First-principles data

r²SCAN+rVV10 predicts that the reaction C6H6 → C6H5* + H* (by C-H scission, on the surface's metal atoms) on bare TiN(100) slab (1.16 nm² cell) (remark: its electronic state is in doubt) has a Bader partial charge on the reacting Ti atom in the transition-state structure of 1.89 e, a Bader partial charge on the reacting C atom in the transition-state structure of -0.31 e and a Bader partial charge on the reacting H atom in the transition-state structure of -0.25 e.